DFT results

Calculations on a sheet of Hf2TaS4Se2 (C2/m) (3 layers) with HSE06+D3(BJ) yield a workfunction of 5.17 eV.
Calculations on a (0001) film of Rh2Pd3 (about 11 Å thick ({111} on the underlying cubic axes), with Cu for the outermost Rh) with MS1 yield a workfunction of 4.64 eV.
Calculations on the (110) surface of LaSc2In3 (P4/mmm) (10.2 Å film) with optB88-vdW yield a workfunction of 3.62 eV.
With r²SCAN, we obtain for the Ag2Cu3Al8 (110) surface (#65) (20.5 Å thick film) (remark: doubtful) a workfunction of 4.45 eV.
With HSE, we obtain for the CaMg5Cu2 (100) surface (#71) (10.2 Å thick film) a workfunction of 3.48 eV.
Calculations on a slab cut parallel to the (110) plane of Fe2CuAl3 (thickness of about 8 Å, with substitution of the outermost Cu by Ag) with HSE (remark: doubtful) yield a workfunction of 4.62 eV.
Calculations on the MgAg2Cu (100) surface (#119) (5.9 Å thick film) with r²SCAN yield a workfunction of 4.04 eV.
Calculations on the CrFeSi (110) surface (#216) (16.8 Å thick film) with HSE (remark: doubtful) yield a workfunction of 4.44 eV.
Calculations on the VW2Ge3Si3 (110) surface (#107) (4.6 Å thick film) with HSE yield a workfunction of 4.56 eV.
Calculations on an As atom occupying a S lattice site (site 4 of 4) in a sheet of WMo4S4Se6 (25% As doping) with GGA-PBEsol (remark: doubtful) yield a workfunction of 5.56 eV.
Calculations on the Rh2PdSn (100) surface (#139) (4.1 Å thick film) with r²SCAN yield a workfunction of 4.82 eV.
Calculations on a slab cut parallel to the (100) plane of WB (thickness of about 10 Å, with substitution of the outermost W by V) with GGA-PBEsol yield a workfunction of 4.30 eV.
Calculations on the NbNiAl2 (110) surface (#123) (4.0 Å thick film) with r2SCAN+rVV10 yield a workfunction of 4.45 eV.
With r²SCAN, we obtain for the Ni2AuIn4 (10-11) surface (#166) (3.6 Å thick film) a workfunction of 4.06 eV.
With r2SCAN+rVV10, we obtain for the V3Zn2N (001) surface (#213) (9.7 Å thick film) a workfunction of 4.14 eV.
Calculations on the DyNiIn2 (001) surface (#63) (7.4 Å thick film) with GGA-PBEsol yield a workfunction of 4.00 eV.
Calculations on the V3W3Mo2 (100) surface (#71) (6.1 Å thick film) with r²SCAN yield a workfunction of 4.03 eV.
Calculations on the ZrSbSe (100) surface (#71) (5.6 Å thick film) with HSE yield a workfunction of 3.42 eV.
With GGA-PBEsol, we obtain for the Y2NiIn (110) surface (#123) (7.2 Å thick film) a workfunction of 3.44 eV.
With r²SCAN, we obtain for the (010) surface of Pd4Ag (Immm) (7.8 Å film) a workfunction of 4.96 eV.
With r2SCAN+D3(BJ), we obtain for the BaMgAl2Si (100) surface (#44) (9.0 Å thick film) a workfunction of 3.04 eV.
With r²SCAN, we obtain for the In4Sn (100) surface (#125) (12.9 Å thick film) (remark: doubtful) a workfunction of 4.14 eV.
With r²SCAN, we obtain for the Zr2CoNi (010) surface (#11) (6.0 Å thick film) a workfunction of 3.99 eV.
With HISS, we obtain for a slab cut parallel to the (001) plane of MgY2Se3 (thickness ≈ 9 Å, indices referred to the ordered cell, Sc substituted for the outermost Y) (remark: doubtful: this k-mesh is coarse for a metal) a workfunction of 2.12 eV.